Q: What does TPSS give for α-quartz silica (remark: doubtful: it includes the strain energy of another functional's geometry)?
A: The relative energy E_rel (reference: I4/mmm structure) is 14.08 meV per atom.

Q: What does DFT (PBEsol) give for tantala (Ta2O5) in Pbam?
A: The relative energy E_rel (reference: I4/mmm structure) is -55.47 meV per atom.

Task: estimate the DFT (PBE) result for copper (Cu) in Cmcm (remark: doubtful: it includes the strain energy of another functional's geometry).
Answer: relative energy E_rel (reference: I4/mmm structure) 104.8 meV per atom

Q: What does MACE-MPA-0 (machine-learned potential) give for niobium(V) oxide (Nb2O5) in Pbam?
A: The relative energy E_rel (reference: I4/mmm structure) is -55.73 meV per atom.

Task: estimate the MACE-MPA-0 (machine-learned potential) result for barium peroxide (BaO2) in I41/amd.
Answer: relative energy E_rel (reference: I4/mmm structure) 792.5 meV per atom